DFT results

Lu-doped wurtzite AlN with Lu on 8.33% of cation sites, (0001) film, equibiaxial strain -3%, one SQS realization, cell contents Al44Lu4N48 by r2SCAN+rVV10 (remark: this method missed its lab check) → thickness-extensional coupling factor squared, k_t² 3.4 %
wurtzite AlN with Mg on 16.7% of the cation sites and Si on 16.7% of the cation sites, (0001) film at 0% biaxial strain, one quasi-random Al32Mg8Si8N48 cell by DFT-r2SCAN (remark: the same calculation in r2SCAN+rVV10 missed its lab check) → thickness-extensional coupling factor squared, k_t² 6.3 %
wurtzite AlN with Be on 4.17% of the cation sites and Si on 4.17% of the cation sites, stress-free, one quasi-random Al44Be2Si2N48 cell by DFT-r2SCAN (remark: the same calculation in r2SCAN+rVV10 missed its lab check) → thickness-extensional coupling factor squared, k_t² 5.9 %
wurtzite GaN, (0001) film at +3% biaxial strain by DFT-r2SCAN (remark: not checked against measurements) → thickness-extensional coupling factor squared, k_t² 3.4 %
wurtzite ZnO with Li on 16.7% of the cation sites and Sc on 16.7% of the cation sites, stress-free, one quasi-random Zn32Li8Sc8O48 cell by r2SCAN+rVV10 (remark: not checked against measurements) → thickness-extensional coupling factor squared, k_t² 25.5 %
cation-deficient wurtzite Zn0.67Mg0.33O with 2.08% of cation sites vacant to compensate Ge on 2.08% of cation sites, fully relaxed, single Zn30Mg16GeO48 SQS by DFT-r2SCAN (remark: not checked against measurements) → thickness-extensional coupling factor squared, k_t² 11.7 %
In-doped wurtzite AlN with In on 16.7% of cation sites, (0001) film, equibiaxial strain -2%, one SQS realization, cell contents Al40In8N48 by DFT (LDA) (remark: the same calculation in r2SCAN+rVV10 missed its lab check) → thickness-extensional coupling factor squared, k_t² 3.5 %
wurtzite-structure AlN containing 4.17 at.% lithium and 4.17 at.% phosphorus relative to total cations, fully relaxed, single Al44Li2P2N48 SQS by DFT (LDA) (remark: the same calculation in r2SCAN+rVV10 missed its lab check) → thickness-extensional coupling factor squared, k_t² 8.3 %